DFT results

## PbMgC$_{2}$O$_{6}$ (space group #148)
r2SCAN results
volume: 11.6 Å³ per atom